First-principles data

Calculations on Fe_Ni in Ti₂NiB₂ (P4/mbm) (1 of 8 replaced) with BEEF-vdW yield a density of electronic states g(E) within roughly 0.4 eV on either side of the Fermi level of 0.622 states/eV per atom.
With r²SCAN, we obtain for RbLuPo₂ (R3̄m) an average volume per atom of 39.0 A^3/atom.